Calculated properties

| Crystal | Symmetry | Case | Theory | Remark | Result |
|---|---|---|---|---|---|
| CuLa2Ni | Amm2, no. 38 | - | PBEsol | - | lowest optical phonon frequency at Γ (imaginary shown as negative) 70.56 cm-1; e-ph coupling constant 1.072; electronic mean free path at room temperature 1.758 nm |
| C3GeSi4 | P-43m, no. 215 | +0.8% (001) biaxial strain | PBEsol | without LO-TO splitting | maximum zone-center phonon frequency (no LO-TO splitting) 646 cm-1 |
| LiLa2NbO6 | P21/c | +1% biaxial strain in the (001) plane, other dimensions held | MACE-MPA-0 (machine-learned potential) | - | strain energy 1.819 meV per atom; mean in-plane stress σ∥ (positive = tensile) 2.138 GPa |
| BaCaOS | P63mc | - | PBEsol | without LO-TO splitting | maximum zone-center phonon frequency (no LO-TO splitting) 540 cm-1 |